Calculations on the reaction O-H* + O-Ga(OH)2* → (O)2Ga(OH)* + H2O (condensation; following O-H* + GaMe3 → O-GaMe2* + CH4 and then O-GaMe2* + H2O → O-GaMe(OH)* + CH4 and then O-GaMe(OH)* + H2O → O-Ga(OH)2* + CH4; the grafted Ga is bonded to one O and one OH of the surface) on α-Al2O3(0001) hydroxylated to 15.3 bridging OH/nm² (1.37 nm² cell) with transition-state theory on rev-vdW-DF2//r²SCAN+rVV10 (remark: not checked against measurements; the products lie above the transition state) yield a log10 of the rate constant of crossing the barrier in s⁻¹ (100 °C) of 3.0, a log10 of the rate constant of crossing the barrier in s⁻¹ (200 °C) of 5.0, a log10 of the rate constant of crossing the barrier in s⁻¹ (300 °C) of 6.3 and a log10 of the rate constant of crossing the barrier in s⁻¹ (400 °C) of 7.2. With transition-state theory on HSE06-D3(BJ)//r²SCAN+rVV10, we obtain for the reaction O-H* + O-Ga(OH)2* → (O)2Ga(OH)* + H2O (condensation; following O-H* + GaMe3 → O-GaMe2* + CH4 and then O-GaMe2* + H2O → O-GaMe(OH)* + CH4 and then O-GaMe(OH)* + H2O → O-Ga(OH)2* + CH4; the grafted Ga is bonded to one O and one OH of the surface) on amorphous SiO2 with 4.1 OH per nm² (1.45 nm² cell) (remark: not checked against measurements; one patch of a glass that a learned potential made; the products lie above the transition state) a log10 of the rate constant of crossing the barrier in s⁻¹ (100 °C) of 7.9, a log10 of the rate constant of crossing the barrier in s⁻¹ (200 °C) of 8.9, a log10 of the rate constant of crossing the barrier in s⁻¹ (300 °C) of 9.5 and a log10 of the rate constant of crossing the barrier in s⁻¹ (400 °C) of 9.9. Calculations on the reaction CH3* + H* → CH4(g) (recombinative desorption) at two bonded surface atoms (Ga-CH3 and As-H) on otherwise clean GaAs(110) under −1.5% in-plane strain (1.31 nm² cell) with transition-state theory on ωB97M-V//r²SCAN+rVV10 (remark: r2SCAN+rVV10 missed its lab check on barriers; a higher saddle may lie on the way) yield a log10 of the rate constant of crossing the barrier in s⁻¹ (400 °C) of 0.0, a log10 of the rate constant of crossing the barrier in s⁻¹ (550 °C) of 2.4 and a log10 of the rate constant of crossing the barrier in s⁻¹ (700 °C) of 4.0. With transition-state theory on ωB97M-V//r²SCAN+rVV10, we obtain for the ligand transfer F* + NbCl5 → Cl* + NbFCl4, which hands Cl to a top Al atom (originally bonded to 6 F) on six-coordinate site of α-AlF3(01-12) (1.92 nm² cell) (remark: r2SCAN+rVV10 missed its lab check on barriers; a higher saddle may lie on the way; a lower path may exist; the products lie above the transition state) a log10 of the rate constant of crossing the barrier in s⁻¹ (from the adsorbed state, 150 °C) of -1.6, a log10 of the rate constant of crossing the barrier in s⁻¹ (from the adsorbed state, 250 °C) of 1.2 and a log10 of the rate constant of crossing the barrier in s⁻¹ (from the adsorbed state, 350 °C) of 3.1. With transition-state theory on r²SCAN+rVV10, we obtain for the etch step (*N)3Si(NH2) + HF(g) + NH3(g) → (*N)2SiF(NH2) + *NH + NH3(g) (HF breaking the Si-N back bond, with NH3 as the proton's relay) on amorphous Si3N4 with NH2 and NH surface densities of 4.3 and 4.3 nm⁻² (at the Si that starts bonded to N at 1.72, N at 1.75, N at 1.77 and N at 1.77 Å, whose 1.77 Å bond breaks, 1.16 nm² cell) (remark: this method missed its lab check on barriers; a higher saddle may lie on the way; its edge-sharing tetrahedra may be unusually reactive; one patch of a glass that a learned potential made; one site of one small amorphous model; the barrier may be largely the molecule's release from another site; the surface is metastable, as it has a lower form) a log10 of the rate constant of crossing the barrier in s⁻¹ (from the adsorbed state, 25 °C) of -24.6, a log10 of the rate constant of crossing the barrier in s⁻¹ (from the adsorbed state, 250 °C) of -8.5 and a log10 of the rate constant of crossing the barrier in s⁻¹ (from the adsorbed state, 600 °C) of 0.1. Calculations on the reaction CH3* + H* → CH4(g) (recombinative desorption) at facing atoms of two dimer rows (Ge-CH3 and Sn-H) on otherwise clean Ge(001)-2×1 (2.56 nm² cell) with transition-state theory on rev-vdW-DF2//r²SCAN+rVV10 (remark: r2SCAN+rVV10 missed its lab check on barriers) yield a log10 of the rate constant of crossing the barrier in s⁻¹ (300 °C) of -0.7, a log10 of the rate constant of crossing the barrier in s⁻¹ (400 °C) of 1.3 and a log10 of the rate constant of crossing the barrier in s⁻¹ (500 °C) of 2.8. Calculations on the reaction C3H7* → H* + C3H6(g) (β-hydride elimination; the group's β H atom goes to a surface Ge atom that is two bonds from its site) at the two atoms of one dimer (Ge-C3H7 and Ge-H) on clean Si(001)-2×1 apart from a top layer of Ge (2.36 nm² cell) with transition-state theory on HSE06-D3(BJ)//r²SCAN+rVV10 (remark: not checked against measurements; a spin crossing wasn't calculated; a state with two lone dangling bonds may have a lower, spin-polarized form; the products lie above the transition state) yield a log10 of the rate constant of crossing the barrier in s⁻¹ (400 °C) of 0.6, a log10 of the rate constant of crossing the barrier in s⁻¹ (600 °C) of 3.4, a log10 of the rate constant of crossing the barrier in s⁻¹ (800 °C) of 5.2 and a log10 of the rate constant of crossing the barrier in s⁻¹ (1000 °C) of 6.5. Calculations on the reaction O-H* + Si3H8 → O-SiH2(SiH3)* + SiH4 (first ligand exchange) on hydroxylated monoclinic HfO2(-111), with 2.3 terminal OH and 2.3 bridging OH per nm² (1.31 nm² cell) with transition-state theory on HSE06-D3(BJ)//r²SCAN+rVV10 (remark: r2SCAN+rVV10 missed its lab check on barriers) yield a log10 of the rate constant of crossing the barrier in s⁻¹ (from the adsorbed state, 400 °C) of 6.4.